Calculated properties

According to DFT (PBE), a Li2CuO2(010) slab in Immm, #71 (7.4 Å film) has a DOS near EF (about ±0.2 eV) of 0.658 states/eV per atom.
According to DFT (LDA), the neutral Y(i) defect in Y2ScInN4 in I4/mmm, #139 (32-atom cell, from the pure elements) (remark: doubtful: it includes the strain energy of another functional's geometry) has an energy of formation of 4.77 eV.
At the DFT (PBEsol) level, a nanosheet of NbWS2Se2 in Cm, #8 (2 layers) (remark: doubtful) shows a work function φ of 5.49 eV.
At the DFT (LDA) level, an ordered Cd0.5Zn0.5Se(11-20) slab in P3m1, #156 (6.2 Å film) shows an E_surf of 0.42 J/m^2.
According to rev-vdW-DF2, a nanosheet of PbSnO2 in P4mm, #99 (3 layers) has an average distance from each atom to its closest neighbor of 2.278 Å, a separation of the outermost nuclei along the surface normal of 12.53 Å and a mean interlayer distance of 5.072 Å.
At the DFT (PBEsol) level, BaSrPb2O6 in Imm2, #44 shows a cell volume per atom of 15.3 Å3/atom.
According to DFT (r2SCAN), the Cl(O) defect (site 3 of 4) in ordered Zr0.25Hf0.75O2 in P2/m, #10 (1 in 16) (remark: doubtful) has a ΔE_sub of 4.69 eV.
At the DFT (PBEsol) level, ordered Cd0.8Zn0.2Te in Imm2, #44 shows a directionally averaged hole effective mass (harmonic mean) of 0.136 m_0.
At the DFT (PBEsol) level, an YInN2(001) slab in I41/amd, #141 (11.6 Å film) shows an E_surf of 1.12 J/m^2.
At the DFT (PBEsol) level, an YSc2InN4(100) slab in I-4m2, #119 (4.6 Å film) shows an electron affinity of 2.63 eV.
According to PBE+D3(BJ), LaScTe3 in P3m1, #156 has an effective mass of electrons of 1.73 m_0.
At the DFT (r2SCAN) level, Hf2InN3 in Immm, #71 shows a DOS near EF (about ±0.4 eV) of 0.284 states/eV per atom.
At the DFT (PBE) level, a half-Heusler TaCoSb(110) slab (8.4 Å film) shows an ionization potential (IP) of 4.55 eV.
At the WC level, a (001)-oriented film of HfC (about 12 Å thick) shows a DOS near EF (about ±0.2 eV) of 0.146 states/eV per atom.
At the rev-vdW-DF2 level, the neutral V(Mo) defect (site 2 of 3) in ordered W0.25Mo0.75Te2 in Pmm2, #25 (24-atom cell) shows an average displacement of first-nearest-neighbor atoms away from the defect site of -0.074 Å and a maximum host-atom displacement of 0.124 Å.
According to DFT (PBE), a TiAl(11-20) slab in P-6m2, #187 (5.7 Å film) has a DOS near EF (about ±0.2 eV) of 0.688 states/eV per atom.